Within PBEsol, TiRu2NiAl2 (Cmmm) is found to have a lowest zone-center optical phonon frequency (negative if imaginary) of 159.4 1/cm.

Within AM05, Pd3Cu2Ge (Cmmm) is found to have a density of electronic states g(E) within roughly 0.2 eV on either side of the Fermi level of 0.263 states/eV per atom.